Nb4TaP5 (P-6m2), -2% equibiaxial strain in (0001); DFT (PBEsol); strain energy: 12.81 meV atom⁻¹; average in-plane stress (σ_xx + σ_yy)/2 (tensile > 0): -6.234 GPa
Ge2SnSiO8 (P1), -2.25% biaxial strain in the (001) plane; MACE-MPA-0 (machine-learned potential); strain energy: 3.366 meV atom⁻¹; average in-plane stress (σ_xx + σ_yy)/2 (tensile > 0): -1.323 GPa